DFT results

According to PBEsol, Ta6ZrC7 (#166) has a density of states N(E) averaged over approximately E_F ± 0.4 eV of 0.295 states/eV per atom, a G_H of 227.2 GPa, a Hill Young's modulus E_H of 553.7 GPa, an elastic modulus C11 of 616.9 GPa, an elastic modulus C12 of 161.1 GPa and an elastic modulus C13 of 205.0 GPa. According to PBE, MoHfTi2C4 (#10) (uniaxial strain ∥ [001]: +3.6%) has a density of states N(E) averaged over approximately E_F ± 0.2 eV of 0.401 states/eV per atom, a strain energy E_s of 19.12 meV per atom and a longitudinal stress in uniaxial tension (+) or compression (−) of 15.36 GPa. At the PBEsol level, Hg2SeTe (P3m1) (+2% uniaxial strain along [11-20]) (remark: without LO-TO splitting) shows a highest-frequency Γ mode without LO–TO splitting of 159 cm^-1. At the LDA level, alpha-cristobalite-like CO2 (P41212) (-3.6% biaxial strain in the (001) plane, other dimensions held) shows a theoretical direct gap E_g,dir of 6.686 eV. At the PBEsol level, HfNbTi2O8 (P422) (-2.4% biaxial strain in the (100) plane) (remark: doubtful: the cells may differ in a second way, such as a distortion that only some of them made, so their differences needn't come from the stated change) shows a mass density of 6.968 g cm⁻³, an average nearest-neighbour interatomic distance of 1.900 angstrom, a shortest Nb–neighbor distance in the first coordination shell of 2.032 angstrom, a maximum first-shell bond length around niobium of 2.223 angstrom and a lattice strain perpendicular to the (100) planes of 2.327 %. According to PBEsol, SnCuAg2 (#31) (biaxially strained by +1.6% in the (100) plane, cell otherwise fixed) has a density of states N(E) averaged over approximately E_F ± 0.2 eV of 0.282 states/eV per atom, a strain energy E_s of 5.484 meV per atom and a ⟨σ_∥⟩ (tension positive) of 3.282 GPa. According to PBEsol, β-SrBr2 (Fm-3m) has a static ε_r of 8.4. According to MACE-MPA-0 (machine-learned potential), RuHfSr2O6 (#87) (biaxially strained by +1% in the (100) plane) has a strain energy E_s of 2.148 meV per atom and a ⟨σ_∥⟩ (tension positive) of 2.575 GPa. According to PBE, Co2PBr (#187) (biaxially strained by -0.5% in the (0001) plane) (remark: doubtful) has a density of states N(E) averaged over approximately E_F ± 0.2 eV of 0.480 states/eV per atom. At the PBEsol level, TaBiSr2O6 (#38) (under 4.5 GPa) shows a volume per atom of 15.2 Å3/atom. According to WC, Nb4Ta3ZrN8 (#156) (biaxially strained by +1.5% in the (0001) plane, cell otherwise fixed) has a density of states N(E) averaged over approximately E_F ± 0.4 eV of 0.256 states/eV per atom. At the GW (G0W0@PBE) level, AlGaSb2 (#156) shows a theoretical direct gap E_g,dir of 0.775 eV.